With DFT-r2SCAN, we obtain for La$_{3}$Al$_{2}$Sn$_{4}$ in C2/m a 5s orbital population per Sn atom (occupied states) of 1.3, an occupied Sn 5s band center relative to the Fermi level of -8.21 eV, a 5p orbital population per Sn atom (occupied states) of 2.7 and an occupied Sn 5p band center relative to the Fermi level of -3.15 eV. With r²SCAN+rVV10, we obtain for BaHgGa2Br8 in R-3 a 5p orbital population per Ba atom (occupied states) of 6.0, an occupied Ba 5p band center relative to the valence band maximum of -13.22 eV, a 5d orbital population per Hg atom (occupied states) of 10, an occupied Hg 5d band center relative to the valence band maximum of -3.84 eV, a 4s orbital population per Ga atom (occupied states) of 0.9 and an occupied Ga 4s band center relative to the valence band maximum of -8.48 eV.